Computed values

Calculations on the (100) surface of GeSiO$_{4}$ (space group No. 65) (9.2 Å film) with PW91 yield an ionization potential of 7.86 eV.
Calculations on the $\mathrm{As_{P}}$ defect in Nb$_{2}$CP MAX phase (1 in 8) with r2SCAN yield a DOS within ~0.4 eV of E$_{F}$ of 0.331 states/eV per atom.